Benchmark for La3CuGeSe7 (P63)

### Band gap
| source | value | notes |
|---|---|---|
| r2SCAN | 1.57 eV | calculated |
| HSE06 | 2.18 eV | calculated |
| BLYP | 1.13 eV | calculated |
| rVV10 | 1.00 eV | calculated |
| vdW-DF3-opt2 | 1.08 eV | calculated |
| PBE | 1.18 eV | calculated |
| DD-r2SCANH with spin-orbit coupling, on the r2SCAN+rVV10 structure | 2.17 eV | calculated |
| PBEsol-1/2, on the r2SCAN+rVV10 structure | 1.90 eV | calculated |
| rev-vdW-DF2 | 1.09 eV | calculated |
| B3LYP, on the r2SCAN+rVV10 structure | 2.52 eV | calculated |
| r2SCAN+rVV10's gap plus its shift to 300 K, by r2SCAN's harmonic phonons, and in part a learned potential's expansion of a structure that it relaxed and DFT didn't, on the r2SCAN+rVV10 structure | 1.32 eV | calculated |
| PBEsol | 1.12 eV | calculated |
| PBE0 | 2.90 eV | calculated |
| LDA | 1.07 eV | calculated |
| lab | 2.0 eV | hexagonal, approximate value |